DFT results

Cd3ZnTe4 in I-42m, N on Te's site
functional: HSE
transition level above valence band (0/-1): 0.06 eV
transition level below conduction band (0/-1): 1.65 eV

AgGaS₅Zn₃ in P1, H interstitial defect
functional: HSE
transition level above valence band (+1/-1): 1.89 eV
transition level below conduction band (+1/-1): 0.97 eV

AsBePSi in Cc, C atom occupying a P lattice site
functional: r2SCAN with HSE06 band edges
transition level above valence band (0/-1): 0.05 eV
transition level below conduction band (0/-1): 1.66 eV

CuSScSe₂Sr in Cmcm, Mg atom occupying a Cu lattice site
functional: HSE
remark: further charges may be stable
transition level above valence band (+1/0): 1.59 eV
transition level below conduction band (+1/0): 0.03 eV